crystal, case, functional, result
second transition state in the aqueous cleavage of the Si-O bond of SiF3-OHf(OH)3 (a cluster model of a silicate of Hf) by acid hydrolysis with H3O⁺, "3 further explicit waters, etchant at 1 mol/L, associative path; at this point: 2 H transfers", ωB97M-V/SMD//B3LYP-D4, Si(central)–O(leaving) Wiberg index 0.66; IAO charge on the central Si atom 1.99 e; leaving-oxygen IAO charge -0.90 e
"initial intermediate of water attack on the Si-O bond in Si(OSiH3)(OH)2-OSiH3, a cluster model for SiO2, in aqueous solution", "2 further explicit waters, in pure water, associative path; at this point: adduct", ωB97M-V/SMD//B3LYP-D4, Si(central)–O(leaving) Wiberg index 0.68; IAO charge on the central Si atom 1.89 e; leaving-oxygen IAO charge -1.02 e
the fourth transition state in the aqueous cleavage of the Si-O bond of Si(NH2)(OH)2-OSiH3 (a cluster model of silicon oxynitride) by OH⁻ with N(CH3)4⁺, "3 further explicit waters, etchant at 1 mol/L, its parts already together, associative path; at this point: Si-O breaks", ωB97M-V/SMD//B3LYP-D4, Si(central)–O(leaving) Wiberg index 0.17; IAO charge on the central Si atom 1.82 e; leaving-oxygen IAO charge -1.06 e
first TS of acid hydrolysis of the Si–O bond of SiF3–OSi(OH)3 (SiO2 cluster model) with H3O⁺ in aqueous solution, "no further explicit waters, etchant at 1 mol/L, associative path; at this point: Si-O forms and H transfer", ωB97M-V/SMD//B3LYP-D4, Si(central)–O(leaving) Wiberg index 0.58; IAO charge on the central Si atom 2.15 e; leaving-oxygen IAO charge -0.83 e; bond order (Wiberg) of the nascent Si–O bond 0.15
third transition state in the aqueous cleavage of the Si-O bond of Si(OSiH3)3-OSiH3 (a cluster model of SiO2) by two HF, "3 further explicit waters, etchant at 1 mol/L, its parts already together, associative path; at this point: Si-O breaks", ωB97M-V/SMD//B3LYP-D4, Si(central)–O(leaving) Wiberg index 0.23; IAO charge on the central Si atom 1.93 e; leaving-oxygen IAO charge -0.86 e
second transition state of aqueous HF etching of the Si–O bond in Si(CH3)F2–OSiH3 (cluster model of low-k SiCOH), "3 further explicit waters, etchant at 1 mol/L, associative path; at this point: H transfer", ωB97M-V/SMD//B3LYP-D4, Si(central)–O(leaving) Wiberg index 0.43; IAO charge on the central Si atom 1.92 e; leaving-oxygen IAO charge -0.93 e
the first intermediate in the aqueous cleavage of the Si-O bond of Si(CH2OH)(OH)2-OSiH3 (a cluster model of a low-k film or a silane's monolayer) by H3PO4, "3 further explicit waters, etchant at 1 mol/L, associative path; at this point: adduct", ωB97M-V/SMD//B3LYP-D4, Si(central)–O(leaving) Wiberg index 0.57; IAO charge on the central Si atom 1.75 e; leaving-oxygen IAO charge -1.03 e
the second transition state in the aqueous cleavage of the Si-O bond of Si(CH2Cl)(CH3)2-OSiH3 (a cluster model of a silylated oxide or low-k film) by water, "3 further explicit waters, in pure water, associative path; at this point: H transfer", ωB97M-V/SMD//B3LYP-D4, Si(central)–O(leaving) Wiberg index 0.45; IAO charge on the central Si atom 1.55 e; leaving-oxygen IAO charge -1.01 e
"first transition state, in aqueous solution, for Si-O bond cleavage in the low-k SiOCH model cluster Si(CH3)(OH)2-OSiH3 by HF2⁻", "no further explicit waters, etchant at 1 mol/L, associative path; at this point: Si-F forms", ωB97M-V/SMD//B3LYP-D4, Si(central)–O(leaving) Wiberg index 0.61; IAO charge on the central Si atom 1.81 e; leaving-oxygen IAO charge -1.04 e; bond order (Wiberg) of the nascent Si–F bond 0.23
TS2 of Si-O bond cleavage in the SiO2 model cluster Si(OH)2F-OSi(OH)3 under aqueous acid hydrolysis with H3O⁺, "6 further explicit waters, etchant at 1 mol/L, associative path; at this point: H transfer", ωB97M-V/SMD//B3LYP-D4, Si(central)–O(leaving) Wiberg index 0.41; IAO charge on the central Si atom 1.93 e; leaving-oxygen IAO charge -0.89 e
second transition state in the aqueous cleavage of the Si-O bond of Si(OSiH3)(OH)2-OH (a cluster model of SiO2) by OH⁻, "3 further explicit waters, etchant at 1 mol/L, associative path; at this point: Si-O breaks and H transfer", ωB97M-V/SMD//B3LYP-D4, Si(central)–O(leaving) Wiberg index 0.22; IAO charge on the central Si atom 1.88 e; leaving-oxygen IAO charge -0.91 e
third transition state in the aqueous cleavage of the Si-O bond of SiH(SiH3)2-OH (a cluster model of silicon) by water, "3 further explicit waters, in pure water, associative path; at this point: Si-O breaks", ωB97M-V/SMD//B3LYP-D4, Si(central)–O(leaving) Wiberg index 0.43; IAO charge on the central Si atom 0.77 e; leaving-oxygen IAO charge -0.71 e